{"formula": "VHf3CN3", "sg": "Amm2, #38", "case": "no spin", "xc": "PBE", "a [Å]": 3.171, "length of lattice vector b [Å]": 8.970, "unit cell dimension c [Å]": 6.311, "ρ_calc [g/cc]": 11.85, "mean nearest-neighbour distance [Å]": 2.202}